Computed values

r2SCAN predicts that Mg3PdO2(BO3)2 (C2/m) has an energy spacing of the two uppermost valence bands of 0.30 eV. r²SCAN+rVV10 predicts that SbAs3Te6 (P21/m) has an energy spacing of the two uppermost valence bands of 0.09 eV. r²SCAN+rVV10 gives C<sub>12</sub>H<sub>10</sub>Cl<sub>2</sub>HgN<sub>4</sub>O<sub>2</sub> (No. 13) an energy spacing of the two uppermost valence bands of 0.00 eV. r²SCAN+rVV10 gives C<sub>12</sub>H<sub>9</sub>FOS<sub>2</sub> (No. 4) an energy spacing of the two uppermost valence bands of 0.00 eV. r2SCAN predicts that NdSeF (P4/nmm) has an energy spacing of the two uppermost valence bands of 0.00 eV. r2SCAN predicts that KLi<sub>2</sub>Sb<sub>3</sub>S<sub>6</sub> (No. 12) has an energy spacing of the two uppermost valence bands of 0.87 eV. r2SCAN predicts that scheelite-type CaMoO<sub>4</sub> (No. 88) has an energy spacing of the two uppermost valence bands of 0.00 eV. r2SCAN gives BaIrH<sub>5</sub> (No. 33) an energy spacing of the two uppermost valence bands of 0.00 eV. r²SCAN+rVV10 predicts that C16H14N2O10 (P-1) has an energy spacing of the two uppermost valence bands of 0.44 eV. r²SCAN+rVV10 gives C15H11BrO2S (P-1) an energy spacing of the two uppermost valence bands of 0.00 eV. r²SCAN+rVV10 gives ReSbOF10 (Cmmm) an energy spacing of the two uppermost valence bands of 0.00 eV. r²SCAN+rVV10 gives C<sub>13</sub>H<sub>9</sub>NO<sub>3</sub> (No. 2) an energy spacing of the two uppermost valence bands of 0.34 eV. r²SCAN+rVV10 gives CsPbBr<sub>2</sub>Cl (No. 63) an energy spacing of the two uppermost valence bands of 0.27 eV. r²SCAN+rVV10 gives C<sub>4</sub>H<sub>6</sub>O<sub>3</sub>S<sub>2</sub> (No. 14) an energy spacing of the two uppermost valence bands of 0.00 eV. r²SCAN+rVV10 predicts that Fr<sub>2</sub>(OH)Br (No. 11) has an energy spacing of the two uppermost valence bands of 0.00 eV. r2SCAN gives BaSrZrO4 (I4mm) an energy spacing of the two uppermost valence bands of 0.10 eV.